low-density amorphous InGaZnO₄ (5.53 g/cm³), O atom (bonded to 1 In, 1 Ga and 2 Zn; to 1 In, 1 Ga and 1 Zn without the defect; 2.24 Å from the defect) at an O vacancy holding one H (charge +1; as H on metal; the missing O was bonded to 1 Ga and 2 Zn; nearest metals Ga at 1.7 Å, Zn at 1.8 Å, Zn at 2.4 Å, Zn at 3.3 Å and Zn at 3.4 Å); r²SCAN (remark: such values missed their lab check; a learned potential made the glass); quadrupole coupling C_Q of ¹⁷O -2.34 MHz; field-gradient asymmetry η 0.54
aqueous conversion of [Co(C6H5O2)(H2O)4]⁺ (octahedral, quartet, ligand bound by 1 phenolic O and 1 phenolic OH, protonated at coordinated phenolic O) to [Co(C6H5O2)(H2O)3]⁺ (trigonal bipyramidal, quartet, ligand bound by 1 phenolic O and 1 phenolic OH, protonated at coordinated phenolic O), balanced by liquid water; ligand, in any protonation state: catecholate; r2SCAN-D4/SMD//B3LYP-D4 with no outer waters (remark: not checked against measurements); standard Gibbs energy change at 25 °C 6.9 kJ/mol
germanium–hydrogen bond scission in GeF₃-H on reaction with HF₂⁻ under aqueous conditions, 3 additional explicit water molecules, 1 M etchant, associative mechanism; B3LYP-D4/C-PCM (remark: this method missed its lab check; ωB97M-V's barriers for Ge and SiGe are far above those from measured etch rates); Gibbs energy rise at 25 °C (between the two points that set ωB97M-V's barrier) 76.9 kJ/mol
pristine Mo(110), reaction Hf(NMe2)4 → C8H23HfN4* + H* (by C-H scission; Hf(NMe2)4 = tetrakis(dimethylamido)hafnium) at a full inhibitor layer of pyridine (bound by pyridine → C5H4N* + ½ H2; 4.6 per nm²), less one molecule per cell,, in-plane cell area 1.54 nm²; optB88-vdW//r2SCAN+rVV10 (remark: not checked against measurements); transition-state energy (relative to the separated reactants) 0.15 eV; activation barrier (from the adsorbed state) 0.94 eV; shift of the transition-state energy by the inhibitor (inhibited less uninhibited surface, each at its best site) 2.92 eV; reaction energy (from the separated reactants to the adsorbed products) -0.44 eV
NiAl (Pm-3m), pair of Ti atoms, each substituting for Al,, CsCl-type structure, 108-site supercell; RPBE on rescaled r2SCAN geometries (remark: not checked against measurements; may not be converged with the k-mesh); binding energy (of the most stable configuration found, positive if they attract) 0.037 eV
loss of a C atom from CCC* to the Al/Co-terminated CoAl(110) surface, leaving C2* + C*; RPBE//rev-vdW-DF2 (remark: the program warned about an electronic state); activation barrier from the adsorbed reactant 1.41 eV
bare AlN (10-10) substrate, C atom (bonded to 2 H, C and S) of intact adsorbed EtSH, coverage 1.08 × 10¹⁴ cm⁻²; r2SCAN+rVV10 (remark: at best metastable, as a reacted form is lower); bond length C-H 1.09 Å; bond length C-C 1.52 Å; bond length C-S 1.84 Å; height above the adsorbate-free surface's top heavy atom 3.1 Å
TiN(100), bare before modification, with each of 1.4 N per nm² replaced by 2 O, 0.71 nm² slab cell; RPBE//r2SCAN+rVV10 (remark: a rebuilt layer, which a real surface needn't reach); work function 3.90 eV; change in work function from the unmodified surface 1.26 eV
bimolecular gas-phase exchange RhCl(CO)₂ + SiH(CH₃)₃ → RhH(CO)₂ + SiCl(CH₃)₃; ωB97X-D3(BJ); transition-state entropy at 298 K and 1 bar (relative to the separated reactants, singlet path, step 1 of 2) -183.6 J/(mol K); zero-point contribution to the transition-state enthalpy (relative to the separated reactants, singlet path, step 1 of 2) 3.6 kJ/mol
SiO₂/Si(001) interface, Si atom (bonded to 1 N at 1.83 Å and 3 Si at 2.36 to 2.45 Å; bonded to the added N; 1.9 Å into the Si from the interface) at a Si dangling bond (backed by three Si, a model of the Pb1 centre) with N in place of the Si (charge 0; 1.2 Å into the Si from the interface) in a stack; r2SCAN ΔSCF on HSE06 geometries (remark: atoms' shifts narrowly missed their lab check; one small model of the interface; the frozen core made Si's shifts 12% too large in test molecules); core-level Si 2p binding-energy shift (relative to the mean line inside the Si without the defect) 0.89 eV
amorphous mixed oxide of indium, gallium and zinc in the atomic proportions 2:2:1, O atom (bonded to 2 In and 2 Ga at 1.88 to 2.36 Å), pristine structure from quench run 6; LAK on r2SCAN geometries (remark: such values missed their lab check; a learned potential made the glass); quadrupole coupling C_Q of ¹⁷O -3.81 MHz
N-terminated rock-salt TiN(111) / bcc W(110) junction, bottom-to-top order, commensurate at 9:10 surface unit cells, ≤0.9% strain, close-packed directions aligned; r²SCAN (remark: an idealized interface); interlayer spacing (between the lower TiN and the upper W) 1.26 Å; shortest N-W distance (between the lower TiN and the upper W) 2.08 Å; shortest Ti-W distance (between the lower TiN and the upper W) 2.95 Å
gas-phase dissociation InMe2(nBu) → InMe2 + nBu; r2SCAN-D4//ωB97X-D3(BJ) (remark: not checked against measurements); bond dissociation energy at 0 K 2.25 eV
isolated neutral Ar–Ge atom pair, lowest-energy state found, classical scattering from the repulsive branch, as a function of c.m. collision energy; scalar-relativistic MP2 (remark: not checked against measurements); momentum-transfer cross section (at 100 eV) 3.74 Å²; momentum-transfer cross section (at 300 eV) 2.12 Å²; momentum-transfer cross section (at 1000 eV) 1.06 Å²
CH₃CH₂CH₂* → CH₃CHCH₂* + H* on C49 TiSi₂(021) (Si-terminated, a < c < b setting); harmonic transition-state theory on optB88-vdW//rev-vdW-DF2 (remark: the same calculation in rev-vdW-DF2 missed its lab check on barriers); log10 of the forward rate constant in s⁻¹ (200 °C) -2.0; log10 of the forward rate constant in s⁻¹ (300 °C) 0.5; log10 of the forward rate constant in s⁻¹ (400 °C) 2.3; log10 of the backward rate constant in s⁻¹ (300 °C, per site at unit coverages) 3.5
the Si adatom on Si-terminated C40 NbSi2(10-11), top atoms shifted to the lowest form found in the cut's own cell; r²SCAN (remark: this method missed its lab check on pure metals' adatoms; this form of the face wouldn't be stable in equilibrium); migration barrier (along [010]) 0.58 eV